{"formula": "tetragonal F5K3Zn", "sg": "P4/mmm", "xc": "HSE", "theoretical bandgap [eV]": 6.71}
{"formula": "HfVCrGa4", "sg": "P4/nmm", "case": "compare: elements", "xc": "LDA", "LDA equilibrium volume [A^3/atom]": 14.10, "formation energy in the local density approximation [eV per atom]": -0.317, "maximum atomic moment m_max within the LDA [μB]": 0.00}
{"formula": "hexagonal HfPt3(10-10)", "sg": "P63/mmc", "xc": "r²SCAN", "work function [eV]": 5.25}
{"formula": "Ta2HgC", "sg": "P63/mmc", "xc": "r²SCAN+rVV10", "heat of formation [eV per atom]": -0.43}